Calculated properties

B2GP-PLYP-D3(BJ)//ωB97X-D3(BJ) run on gaseous TeMe(OtBu), name: (tert-butoxo)(methyl)tellurium (remark: not checked against measurements) finished: vertical IP = 7.71 eV, adiabatic ionization energy = 7.38 eV, adiabatic electron affinity (EA_a) = 0.52 eV, vertical detachment energy of the anion = 1.54 eV
ωB97M-V//ωB97X-D3(BJ) run on gaseous NbCl4(NEtMe), name: tetrachloro(ethylmethylamido)niobium (remark: not checked against measurements) finished: vertical IP = 9.70 eV, E(neutral) − E(anion) with both at the neutral equilibrium geometry = 2.38 eV, adiabatic electron affinity (EA_a) = 2.78 eV, vertical detachment energy of the anion = 3.09 eV
CCSD(T)//ωB97X-D3(BJ) run on gaseous InMe2(SiCl3), name: dimethyl(trichlorosilyl)indium (remark: not checked against measurements) finished: vertical IP = 9.15 eV, adiabatic ionization energy = 8.23 eV, E(neutral) − E(anion) with both at the neutral equilibrium geometry = 0.67 eV, adiabatic electron affinity (EA_a) = 1.32 eV, vertical detachment energy of the anion = 2.14 eV
PBE0-D3(BJ)//ωB97X-D3(BJ) run on gaseous NbF5(OMe2), name: (dimethyl ether)pentafluoroniobium (remark: not checked against measurements) finished: vertical IP = 11.53 eV, adiabatic ionization energy (cation is a weakly bound complex of fragments) = 10.14 eV, E(neutral) − E(anion) with both at the neutral equilibrium geometry = 0.59 eV, adiabatic electron affinity (EA_a) = 1.35 eV, vertical detachment energy of the anion = 2.13 eV
CCSD(T)//ωB97X-D3(BJ) run on gaseous Al(CH2tBu)Cl2, name: dichloro(neopentyl)aluminium finished: vertical IP = 10.22 eV, adiabatic ionization energy = 9.25 eV
PBE0-D3(BJ)//ωB97X-D3(BJ) run on gaseous Ge(MeCp)2, name: bis(methylcyclopentadienyl)germanium (remark: not checked against measurements) finished: vertical IP = 7.44 eV, adiabatic ionisation potential (AIP) for forming the rearranged cation = 6.88 eV, adiabatic electron affinity including structural rearrangement of the anion = 0.28 eV, VDE (rearranged anion) = 1.35 eV
r²SCAN-D4//ωB97X-D3(BJ) run on gaseous Ti(OtBu)4, name: tetrakis(tert-butoxo)titanium (remark: not checked against measurements) finished: vertical IP = 8.16 eV, adiabatic ionization energy = 8.01 eV, adiabatic electron affinity (EA_a) = 0.16 eV, vertical detachment energy of the anion = 0.76 eV
CCSD(T)//ωB97X-D3(BJ) run on gaseous BMe2(SiMe3), name: dimethyl(trimethylsilyl)borane (remark: not checked against measurements) finished: vertical IP = 8.97 eV, adiabatic ionization energy = 8.03 eV
PBE0-D3(BJ)//ωB97X-D3(BJ) run on gaseous CoCp(py), name: (cyclopentadienyl)(pyridine)cobalt (remark: not checked against measurements) finished: vertical IP = 5.42 eV, adiabatic ionization energy = 5.43 eV, E(neutral) − E(anion) with both at the neutral equilibrium geometry = 0.28 eV, adiabatic electron affinity (EA_a) = 0.63 eV, vertical detachment energy of the anion = 0.73 eV